Simulation summary

DFT-HSE06 run on LaOH(110) (No. 216), 9.9 Å thick layer finished: calculated band gap = 4.16 eV